Simulation summary

PBEsol+U run on YSi₂ in P6/mmm, No. 191, gadolinium on the yttrium site (Gd_Y), 1-in-8 replacement finished: density of states N(E) averaged over approximately EF ± 0.4 eV = 0.524 states/eV per atom, DOS spin polarization near EF = 0.09 %, net spin magnetisation per cell = 7.127 μB, largest on-site spin moment = 6.919 μB
HSE run on Mg₄Hg₄SeSTe₆ in Cm, No. 8 finished: calculated energy band gap = 0.35 eV
HSE run on double perovskite Ca₂AlNbO₆, (010) slab, d_slab = 8.1 Å finished: calculated minimum vertical band gap = 4.316 eV
GGA-PBEsol run on K₂CdSiTe₄, (100)-cut slab, ~13 Å thick, indexed on the ordered crystal's axes, outermost Te replaced by S finished: conduction band minimum below the vacuum level = 3.53 eV
HSE run on ScPdZn₄ in F4̄3m, No. 216, neutral scandium vacancy defect (Vac_Sc), vs. pure elements, 24 atoms/cell (remark: doubtful: it includes the strain energy of another functional's geometry) finished: formation energy E_f = 0.75 eV
r2SCAN+SOC run on FrZnAs in P6̄m2, No. 187, (112̄0) slab, d_slab = 8.5 Å finished: E_vac − E_VBM = 3.20 eV
r²SCAN run on Y4Rh3Au in P4/mmm, neutral Y-on-Rh antisite (site 2 of 2), 32-atom cell finished: density of states N(E) averaged over approximately EF ± 0.4 eV = 0.587 states/eV per atom
r2SCAN+rVV10 run on TiMnO₄ in P2₁/c, No. 14 finished: largest on-site spin moment = 2.546 μB
GGA-PBEsol run on Ca₂PdAu in P4/mmm, No. 123 finished: density of states N(E) averaged over approximately EF ± 0.4 eV = 0.455 states/eV per atom
vdW-DF-C09 run on WFePt₂ in I4/mmm, No. 139 (remark: doubtful: it includes the strain energy of another functional's geometry) finished: E_f = -0.22 eV atom⁻¹
vdW-DF-cx run on Zr₂AgAl in P4/mmm, No. 123, thallium on the aluminum site (Tl_Al), 1-in-8 replacement (remark: doubtful: it includes the strain energy of another functional's geometry) finished: energy of substitution = 1.04 eV
HSE run on SrAu₂AgGe in Imm2, No. 44, (100) slab, d_slab = 8.8 Å finished: electron work function = 3.69 eV